According to DFT (r2SCAN), the (110) K₃BAs₂ surface (C2/c, #15) (slab thickness = 19.0 Å) has an ionization potential of 2.98 eV.